Computed values

| crystal | case | method | result |
|---|---|---|---|
| antipolar orthorhombic (Pbca) HfO2 with Y on 12.5% of the cation sites and Mo on 6.25% of the cation sites | stress-free, one quasi-random Hf26Y4Mo2O64 cell | r2SCAN+rVV10 | mean qB(Y) 2.25 e; mean qB(Hf) 2.73 e; mean qB(Mo) 2.84 e; mean qB(O) -1.34 e |
| polar Pca2₁ HfO2 containing Y on 6.25% of cation sites together with compensating O-site vacancies on 1.56% of O sites | epitaxial constraint: polar phase (111), biaxial strain -1%, orientation of lowest energy for this phase, 1 SQS, Hf30Y2O63 | r2SCAN+rVV10 | mean qB(Y) 2.23 e; mean qB(Hf) 2.73 e; mean qB(O) -1.37 e |
| polar Pca2₁ ZrO2 with cation-site fractions of 6.25% Y and 6.25% Nb | epitaxial constraint: polar phase (001), biaxial strain +2%, orientation of lowest energy for this phase, 1 SQS, Zr28Y2Nb2O64 | r2SCAN+rVV10 | mean qB(Y) 2.26 e; mean qB(Zr) 2.69 e; mean qB(Nb) 2.87 e; mean qB(O) -1.34 e |
| Pca2₁ ZrO2 with 6.25% Y on cation sites and 3.12% H on anion sites | relaxed lattice parameters and positions (zero stress), one Zr30Y2O62H2 SQS, no configurational averaging | r2SCAN+rVV10 | mean qB(Y) 2.23 e; mean qB(Zr) 2.68 e; mean qB(O) -1.35 e; mean qB(H) -0.65 e |